First-principles data

Calculations on randomly placed Mg atoms on Al sites in aluminum in Fm3̄m, #225 (c = 25.0/100 per lattice site) with DFT (PBEsol) yield a root-mean-square displacement of atoms from their ideal lattice positions of 0.07 Å and a maximum principal strain across cells, referenced to the volume-matched perfect crystal, with an uncertainty of up to 2 percentage points of 0.7 %.
With DFT (PBEsol), we obtain for randomly placed V atoms on W sites in tungsten in Im3̄m, #229 (c = 6.0/100 per lattice site) a root-mean-square displacement of atoms from their ideal lattice positions of 0.01 Å and a maximum principal strain across cells, referenced to the volume-matched perfect crystal, with an uncertainty of up to 2 percentage points of 0.1 %.